DFT results

YFeSi in Pnma by r²SCAN → states at the Fermi level per eV per atom of its element (Y 4d) 0.37, states at the Fermi level per eV per atom of its element (Fe 3d) 0.56, states at the Fermi level per eV per atom of its element (Si 3p) 0.12
monoclinic Na4BeCl6 in Cc by r²SCAN+SOC → valence spin splitting 0.00 meV, conduction spin splitting 0.00 meV
tetragonal MnFePd6 in P4/mmm by r²SCAN → states at the Fermi level 0.65 per eV per atom
cubic Ni2FeS4 in Fd-3m by r²SCAN → unscreened plasma energy of free electrons 2.23 eV, lowest plasmon 21.28 eV, sunlight absorbed by an opaque piece 54 %, daylight through a 10 nm film 25 %, mean interband ε2 from 800 to 2500 nm 13
Y6PdAg5 in Cmmm by r²SCAN → mean Bader basin volume (Y) 16.9 Å³, mean Bader basin volume (Pd) 30.8 Å³, mean Bader basin volume (Ag) 29.7 Å³
Mg2Zr3NiIr2Al in Amm2 by r²SCAN → permittivity at 633 nm (ε1) -3.1, permittivity at 633 nm (ε2) 23
monoclinic Sc6SnSe3S2 in C2/m by r²SCAN → mean Bader charge (Sc) 1.59 e, mean Bader charge (Sn) -1.69 e, mean Bader charge (Se) -1.47 e, mean Bader charge (S) -1.71 e
Ca2MgZn2 in Immm by r²SCAN → nearest neighbours (Zn–Zn) 2.53 Å, nearest neighbours (Mg–Zn) 2.88 Å, nearest neighbours (Ca–Zn) 3.17 Å